First-principles data

rhombohedral Pb3Zn2S5 [#160] / HSE / calculated smallest valence-to-conduction band gap at the same k-point 1.744 eV
monoclinic Au2Al2Se3Te [#5], 4 GPa / DD-r²SCANH / calculated smallest valence-to-conduction band gap at the same k-point 2.431 eV
In2TeS [Pmn21] / AK13 / calculated smallest valence-to-conduction band gap at the same k-point 1.715 eV
monoclinic Ba2Bi2O2S3 [#12], under biaxial strain of -2.25% in the (100) plane, other dimensions fixed / r²SCAN / calculated smallest valence-to-conduction band gap at the same k-point 2.094 eV